Formula	Symmetry	Case	Functional	Remark	Magnetic moment per atom [μ_B/atom]
BaCoSO	Cmcm	ferromagnetic	PBE	-	0.7
EuCu4Ga8	Fmmm	-	PBE+U	-	0.0
MnNiInSn	F-43m	-	PBE	-	1.0
MnFePd	I4mm	under +1.2% shear between [001] and [100]	PBE	-	0.0
Ca2RuO4 (dicalcium ruthenate)	Cmce	+1% isotropic strain within the (001) plane	r²SCAN	-	0.3
HfMn	Pm-3m	-	PBE	-	0.4
TiV2TaO8	Pm	on the lattice of TiNb2TaO8	revTPSS	-	0.2
VNbO4	I-4m2	+0.5% biaxial strain in the (001) plane	PBEsol	-	0.3
BaMnAs	P212121	-	PBE	-	0.0
LaMn4Ga8	I4/mmm	-	PW91	-	0.7
TiWNi4	F-43m	-	SCAN	-	0.4
Sr2HfFeO6	P4/mmm	on the lattice of Sr2RuFeO6	PBEsol	doubtful	0.3